Compound & System & Theory & Remark & Result \\
\hline
polar orthorhombic (Pca21) HfO2 with Y on 6.25% of the cation sites and F on 3.12% of the anion sites & stress-free, one quasi-random Hf30Y2O62F2 cell & PBEsol & - & ⟨ε^S⟩, static relative permittivity 21.9; ε$_{a}$ at fixed strain (static, long axis) 19.5; static relative permittivity ε$_{r}$ along the b axis at constant strain 23.8; static k value along the polar c axis at fixed strain 22.3 \\
Fe-doped polar orthorhombic Hf$_{0.5}$Zr$_{0.5}$O$_{2}$ (Pca2₁) with Fe on 6.25% of cation sites and charge-compensating vacancies on 1.56% of O sites & unstressed, disorder represented by a single Hf$_{15}$Zr$_{15}$Fe$_{2}$O$_{63}$ quasirandom cell & r2SCAN+rVV10 & - & ⟨ε^S⟩, static relative permittivity 24.1; ε$_{a}$ at fixed strain (static, long axis) 20.2; static relative permittivity ε$_{r}$ along the b axis at constant strain 25.0; static k value along the polar c axis at fixed strain 27.0 \\
polar orthorhombic (Pca21) HfO2 with Be on 3.12% of the cation sites and compensating vacancies on 1.56% of the O sites & (111) film at 0% biaxial strain, one quasi-random Hf31BeO63 cell & r2SCAN+rVV10 & not checked against measurements & ⟨ε^S⟩, static relative permittivity 20.8; κ along the surface normal of the film (static, fixed strain) 21.5; average high-frequency dielectric constant ε$_{∞}$ 4.66; ε$_{a}$ at fixed strain (static, long axis) 18.4; static relative permittivity ε$_{r}$ along the b axis at constant strain 22.4; static k value along the polar c axis at fixed strain 21.6 \\
polar orthorhombic (Pca21) Hf0.5Zr0.5O2 with Ce on 9.38% of the cation sites & stress-free, one quasi-random Zr15Hf14Ce3O64 cell & HSE06 & - & ⟨ε^S⟩, static relative permittivity 24.7; ε$_{a}$ at fixed strain (static, long axis) 21.1; static relative permittivity ε$_{r}$ along the b axis at constant strain 26.2; static k value along the polar c axis at fixed strain 26.9 \\